First-principles data

Task: estimate the DFT-r2SCAN result for GaAlNAs in Pmm2 (on the lattice of GaAlNP).
Answer: density of states within about 0.2 eV of the Fermi level 0.099 states/eV per atom

Q: What does DFT-r2SCAN give for MnRbTe₂ in #119?
A: The density of states within about 0.2 eV of the Fermi level is 0.373 states/eV per atom, the mean Fermi velocity is 4.226 10⁵ m/s, the spin polarisation near the Fermi level is 100 % and the largest spin moment on one atom is 3.956 μB.

Q: What does DFT-r2SCAN give for CoMnSrAs₂ in #119 (+1.6% biaxial strain in the (001) plane)?
A: The density of states within about 0.2 eV of the Fermi level is 0.522 states/eV per atom.

Task: estimate the DFT-PBEsol result for a sheet of TaMoSe4 (+2% uniaxial strain in its plane, at right angles to a shortest lattice vector).
Answer: density of states within about 0.2 eV of the Fermi level 0.596 states/eV per atom, energy relative to the unstrained cell 3.250 meV/atom and uniaxial stress, positive in tension 1.837 N/m

Task: estimate the DFT-PBE result for a 2D slab of NiOCl (on the lattice of CrOCl).
Answer: density of states within about 0.2 eV of the Fermi level 0.798 states/eV per atom

Q: What does DFT-PBEsol give for NbFeO₄ in #119 (remark: not the ground state; doubtful)?
A: The density of states within about 0.2 eV of the Fermi level is 0.189 states/eV per atom and the spin polarisation near the Fermi level is -24.41 %.

Q: What does RPBE give for Ag₂NiRu in #123?
A: The density of states within about 0.2 eV of the Fermi level is 1.066 states/eV per atom, the mean Fermi velocity is 2.866 10⁵ m/s, the spin polarisation near the Fermi level is -42.51 % and the largest spin moment on one atom is 1.457 μB.

Q: What does WC give for Pd₂Pt in #139 (on the lattice of PtNi2)?
A: The density of states within about 0.2 eV of the Fermi level is 1.427 states/eV per atom and the mean Fermi velocity is 4.068 10⁵ m/s.